Simulation summary

Q: What does PET-OMat-S (machine-learned potential) give for Mg4ZrZn5 [P4/mmm]?
A: The shear modulus (Hill average) is 21.10 GPa, the Young's modulus (Hill average) is 56.41 GPa, the elastic constant C11 is 66.96 GPa, the elastic constant C12 is 52.95 GPa, the elastic constant C13 is 53.70 GPa and the elastic constant C33 is 64.32 GPa.

Task: estimate the HSE06 result for the (100) V₄NiGa surface [#65] (slab thickness = 3.9 Å) (remark: doubtful: it includes the strain energy of another functional's geometry).
Answer: surface energy 2.44 J/m²

Task: estimate the PBEsol result for an iron-for-cobalt substitution in Co₄PdSe₈ [#119] (on 1 of 8 sublattice sites).
Answer: density of states within about 0.4 eV of the Fermi level 0.579 states/eV per atom, spin polarisation near the Fermi level -4.79 %, net spin moment of the cell 0.908 μB and largest spin moment on one atom 1.184 μB

Task: estimate the r2SCAN+rVV10 result for MgCo₅Ga₄ [#123] (remark: doubtful: it includes the strain energy of another functional's geometry).
Answer: formation energy -0.12 eV per atom

Q: What does r2SCAN+SOC give for a neutral scandium-site vacancy (8-fold site) in Sc₄BiSe₂ [#11] (28-atom cell, μ_i = μ_i(pure element)) (remark: doubtful: it includes the strain energy of another functional's geometry)?
A: The formation energy is 1.37 eV.

Q: What does r2SCAN give for a neutral sulfur-site vacancy (next to 1 Pt and 2 Sn) in a sheet of Sn₂PtS₆ (27-atom cell, μ_i = μ_i(pure element))?
A: The formation energy is 2.05 eV.

Q: What does r2SCAN give for Zn substituting for In (next to 8 In, 2 La and 2 Y) in LaYIn6 [P4/mmm] (1 in 24)?
A: The density of states within about 0.4 eV of the Fermi level is 0.434 states/eV per atom.

Q: What does vdW-DF2 give for In₂Si₂O₇ [#12]?
A: The calculated widest gap near the Fermi level is 2.925 eV and the calculated gap between filled and empty levels is 2.925 eV.

Task: estimate the PBEsol+SOC result for the (100) NpAl₄ surface [#74] (slab thickness = 4.4 Å) (remark: not the ground state; doubtful).
Answer: density of states within about 0.2 eV of the Fermi level 1.603 states/eV per atom

Q: What does r2SCAN give for the (110) Ti₃VFe₄ surface [#123] (slab thickness = 4.1 Å) (remark: doubtful)?
A: The calculated band gap is 0.00 eV.

Q: What does PET-OMat-S (machine-learned potential) give for Fe₆Pt₃PdNi₂ [#123]?
A: The elastic constant C44 is 122.0 GPa and the Poisson's ratio (Hill average) is 0.059.

Q: What does PBEsol give for a sheet of Bi₂Sb₂Se₃Te₃?
A: The ionization potential is 5.33 eV.